Computed values

| formula | symmetry | case | theory | computed E_gap [eV] |
|---|---|---|---|---|
| TaRu3Si2 | #123 | (1 0 1) face, 11.1 Å slab | DFT-HSE06 | 0.0 |